- monoclinic AlIn2PSb2 (space group Cm), at a pressure of 4 GPa: hybrid DFT (HSE06) lattice parameter along the a axis 14.14 angstrom, unit-cell edge length b 4.296 angstrom, cell parameter along the c axis 6.063 angstrom, density 5.280 g cm⁻³, mean nearest-neighbour (NN) spacing 2.489 angstrom, shortest center-to-vertex distance in the Sb coordination polyhedron 2.614 angstrom
- PbZrO3 (space group P21/m), at 4 GPa: DFT (r2SCAN) softest optical mode frequency at q = 0 (negative if unstable) 52.02 cm^-1, average electronic part of the relative permittivity 5.862, polarization-averaged long-wavelength refractive index 2.421 [observed: PbZrO3 (Pbam) at ambient pressure: electronic permittivity = 4.8, refractive index = 2.16 (at 589 nm, least principal value)]
- Bi2STeBr2 (space group P3m1): HSE06+D3 mean atomic volume 33.1 Å3/atom
- WC-type ZrS (space group P-6m2): DFT (LDA) near-Fermi-level density of states (DOS, window half-width ≈ 0.4 eV) 0.230 states/eV per atom
- cubic Co4MnSc (space group F-43m): DFT-PBEsol mean atomic volume 12.4 Å3/atom
- orthorhombic Al2NbTi (space group Pmn21): DFT-PBEsol near-Fermi-level density of states (DOS, window half-width ≈ 0.4 eV) 0.672 states/eV per atom, Hill-averaged shear modulus G_H 73.55 GPa, VRH-averaged elastic modulus E 187.3 GPa, maximum phonon frequency at Γ (simulation cell) 361.7 cm^-1, mixing enthalpy with respect to Pnma TiAl and Pnma NbAl -6.019 meV atom⁻¹, ν_H 0.273
- RuNiAl2 (space group Fm-3m): DFT-PBEsol total EPC strength λ 0.160, electron mean free path at 300 K 25.87 nm
- tetragonal NSc2Sn2Y2 (space group I4/mmm): hybrid DFT (HSE06) calculated bandgap energy 0.00 eV
- trigonal CHfN3Nb3 (space group P3m1): DFT (r2SCAN) phonon-limited basal-plane resistivity at 300 K 56.99 μΩ·cm, e-ph resistivity at 300 K (I ∥ c) 43.05 μΩ·cm, total EPC strength λ 0.709, electron mean free path at 300 K 3.271 nm
- orthorhombic AuKS (space group Cmcm): r2SCAN0 calculated bandgap energy 3.98 eV
- tetragonal BaCoNiSb2 (space group I-4m2): DFT-PBEsol magnetization M 0.19 μ_B/atom
- rhombohedral LiSeTeY (space group R3m): DFT (r2SCAN) calculated bandgap energy 1.47 eV
- orthorhombic Ag3Ba2Ga (space group Pmm2): optB88-vdW (remark: doubtful: it includes the strain energy of another functional's geometry) formation energy -0.37 eV atom⁻¹
- orthorhombic As2BeSi (space group Pna21): DFT-PBEsol polycrystalline transverse sound velocity 3.738 km s⁻¹, θ_D from elastic constants 463.3 K
- ZrNbRu2 (space group P4/mmm): DFT-PBEsol density 9.936 g cm⁻³, mean nearest-neighbour (NN) spacing 2.743 angstrom, lattice parameter along the a axis 3.169 angstrom, cell parameter along the c axis 6.429 angstrom, average Nb-site bond length (8 nearest neighbors) 2.728 angstrom
- NiPSe3 (space group C2/m): rVV10 (remark: not the ground state) magnetization M 0.34 μ_B/atom